1. Ba2Eu2Bi2O (I4/mmm): r2SCAN+rVV10 net spin moment 2.0 μB per atom
2. rhombohedral Bi₂AuBa₄ (R3̄m, no. 166): r2SCAN+rVV10 unscreened Drude plasma energy 1.96 eV, lowest volume plasmon energy E_p 9.08 eV, α_s (opaque sample) 64 %, visible light transmittance of a 10 nm film 33 %, width of the photon-energy range with hyperbolic dispersion 0.00 eV, absorptive part ε_2 of the interband dielectric function averaged from 800 to 2500 nm 6.3